GFN1-xTB (tight binding) predicts that monoclinic ordered Ge$_{0.375}$Si$_{0.625}$ [Cm, monoclinic] (+3% uniaxial deformation along [100]) has a volume per atom of 23 Å3/atom.

DFT-LDA predicts that graphite (C) [P6$_3$/mmc, hexagonal] (remark: without LO-TO splitting) has a maximum zone-center phonon frequency (no LO-TO splitting) of 1561 cm^-1. Experimentally, C (P63/mmc) has a highest zone-centre phonon of 1588 cm⁻¹ (graphite, E1u infrared-active mode, infrared spectroscopy).

GGA-PBE gives trigonal ordered Sc$_{0.5}$Al$_{0.5}$N [P3m1, trigonal] an average electron effective mass of 1.10 m₀.

SevenNet-0 (machine-learned potential) gives Ti4WCN4 [Imm2, no. 44] a wavenumber of the lowest-lying optical phonon at the Brillouin zone centre (negative if imaginary) of 56.96 cm^-1.

GGA-PBEsol gives L12 Pd$_3$Au ((110)-plane biaxial strain: -2%) a near-Fermi-level density of states (DOS, window half-width ≈ 0.2 eV) of 1.253 states/eV per atom, an energy relative to the unstrained structure of 10.27 meV/atom and a direction-averaged in-plane stress σ$_{ip}$ (positive for tension) of -5.480 GPa.

GGA-PBEsol gives tetragonal SnWO$_5$ [I4mm, tetragonal] a calculated minimum direct band gap of 1.839 eV.

r²SCAN gives NiPtGeSi [Pm] a N(E$_F$) of 0.294 states/eV per atom.

r²SCAN+rVV10 gives monoclinic ordered Hf$_{0.5}$Ti$_{0.5}$VSi$_2$ [Pm, monoclinic] ([100], [010] shear strain component = +3%) a near-Fermi-level density of states (DOS, window half-width ≈ 0.2 eV) of 0.569 states/eV per atom.

vdW-DF-C09 predicts that hexagonal Ru$_5$Pt$_3$ [P$\bar{6}$m2, hexagonal] ((0001)-plane biaxial strain: +1%) has a near-Fermi-level density of states (DOS, window half-width ≈ 0.2 eV) of 1.153 states/eV per atom.

PET-OMat-S (machine-learned potential) gives cubic ordered Ga$_{0.25}$Sc$_{0.75}$N [P$\bar{4}$3m, cubic] a modulus of rigidity (Hill average) of 50.61 GPa, a VRH-averaged elastic modulus E of 135.9 GPa, an elastic stiffness c11 of 186.8 GPa, an elastic stiffness c12 of 122.3 GPa, an elastic stiffness c44 of 68.46 GPa and a Hill-averaged Poisson ratio of 0.343.

WC predicts that monoclinic ordered ZnS$_{0.5}$Se$_{0.5}$ [Cm, monoclinic] has a calculated energy band gap of 1.5 eV.

GGA-PBEsol predicts that hexagonal HfCrN$_2$ [P$\bar{6}$m2, hexagonal] has an incompressibility of 257 GPa.

GGA-PBEsol predicts that PbSi5C5Sn [Pm] has a volume per atom of 14 Å3/atom.

DFT-LDA gives rhombohedral Ag$_2$Cu$_3$NiSn$_2$ [R3m, rhombohedral] (pressurized to 4.5 GPa) a near-Fermi-level density of states (DOS, window half-width ≈ 0.2 eV) of 0.334 states/eV per atom.

GGA-PBEsol predicts that orthorhombic NbMoC$_2$ [Pmm2, orthorhombic] ((001)-plane biaxial strain: +1%) has a near-Fermi-level density of states (DOS, window half-width ≈ 0.2 eV) of 0.627 states/eV per atom, an average electron speed at the Fermi level of 3.706 10⁵ m/s, an energy relative to the unstrained structure of 4.570 meV/atom and a direction-averaged in-plane stress σ$_{ip}$ (positive for tension) of 6.612 GPa.

GGA-PBEsol gives tetragonal Ga$_3$AsSb$_2$ [I$\bar{4}$m2, tetragonal] a volume per atom of 27 Å3/atom.